DFT results

B7InP8 in No. 25 was studied in LDA, where its N(E) within ~0.4 eV of E_F equals 0.079 states/eV per atom.
Within revPBE, a nanosheet of WS2 (tungsten disulfide) is found to have a conduction band minimum below the vacuum level of 3.86 eV.
A sheet of As4Se4BrClI2 (+1.5% uniaxial strain along a shortest lattice vector) was studied in TPSS, where its directionally averaged hole effective mass (harmonic mean) equals 1.084 m_e.
Pd2SeTe in No. 187 was studied in LAK (remark: doubtful: it includes the strain energy of another functional's geometry), where its formation energy per atom equals -0.25 eV atom⁻¹.
Within PBE+D3(BJ), NbS4Se4TaW2 in No. 187 (-1.6% biaxial strain in the (0001) plane) is found to have a (0001) out-of-plane strain of 0.349 %.
Within PBEsol, Al2LuO6Y in No. 155 (at 6 GPa) is found to have a theoretical smallest direct gap of 5.302 eV.
AlCl3 (aluminum chloride) in No. 12 (+2% biaxial strain in the (001) plane, other dimensions held) was studied in revPBE+D3(BJ), where its theoretical band gap E_g equals 5.10 eV.
Within SevenNet-l3i5 (machine-learned potential), BaRbFe4As4 in Cmmm is found to have a formation energy per atom of -0.45 eV atom⁻¹.